DFT results

Within r²SCAN+rVV10, BiTaSe2 [P-6m2] is found to have a planar-surface αs of 46 %, a localized surface plasmon resonance quality factor −ε1/ε2 at 633 nm of 0.00 and a reflectance R at λ = 633 nm of 38 %. Within r2SCAN, B2 thorium monotelluride is found to have a planar-surface αs of 51 %, a localized surface plasmon resonance quality factor −ε1/ε2 at 633 nm of 0.00, a reflectance R at λ = 633 nm of 43 % and a visible light transmission (VLT) at 10 nm film thickness of 46 %. BaIn4P [Cmcm, no. 63] was studied in r2SCAN, where its planar-surface αs equals 28 %, its localized surface plasmon resonance quality factor −ε1/ε2 at 633 nm equals 0.61, its reflectance R at λ = 633 nm equals 71 %, its visible light transmission (VLT) at 10 nm film thickness equals 22 %, its difference in reflectivity between polarization directions at a wavelength of 633 nm equals 11 points and its plasma frequency anisotropy ωp,mid/ωp,max along the principal axes equals 0.97. PTe2Zr2 [R-3m, no. 166] was studied in r²SCAN+rVV10, where its planar-surface αs equals 57 %, its localized surface plasmon resonance quality factor −ε1/ε2 at 633 nm equals 0.00 and its reflectance R at λ = 633 nm equals 39 %. Within r²SCAN+rVV10, NPtScTi2 [I4/mcm, no. 140] is found to have a planar-surface αs of 47 %, a localized surface plasmon resonance quality factor −ε1/ε2 at 633 nm of 0.00 and a reflectance R at λ = 633 nm of 58 %. Within r2SCAN, LiZrPd2 [P4/mmm] is found to have a planar-surface αs of 44 %, a localized surface plasmon resonance quality factor −ε1/ε2 at 350 nm of 0.00, a reflectance R at λ = 350 nm of 38 %, a visible light transmission (VLT) at 10 nm film thickness of 32 %, a difference in reflectivity between polarization directions at a wavelength of 350 nm of 0 points and a plasma frequency anisotropy ωp,mid/ωp,max along the principal axes of 1. Ga2Mg [I41/amd, no. 141] was studied in r2SCAN, where its planar-surface αs equals 12 %, its localized surface plasmon resonance quality factor −ε1/ε2 at 300 nm equals 3.35, its reflectance R at λ = 300 nm equals 86 % and its visible light transmission (VLT) at 10 nm film thickness equals 12 %. Within r2SCAN, Fe2AlSi [Fm-3m] is found to have a planar-surface αs of 49 %, a localized surface plasmon resonance quality factor −ε1/ε2 at 633 nm of 0.00, a reflectance R at λ = 633 nm of 46 %, a difference in reflectivity between polarization directions at a wavelength of 633 nm of 0 points and a plasma frequency anisotropy ωp,mid/ωp,max along the principal axes of 1.